First-principles data

crystal & symmetry & system & method & result \\
\hline
PbSi4CGe4 & R3m & - & PBE+rVV10L & density of states within about 0.2 eV of the Fermi level 0.241 states/eV per atom \\
WIrO6 & P4/mmm & +1% (100) biaxial strain, out-of-plane dimension fixed & PBE & density of states within about 0.2 eV of the Fermi level 0.418 states/eV per atom; energy relative to the unstrained cell 3.994 meV/atom; mean in-plane stress, positive in tension 4.832 GPa \\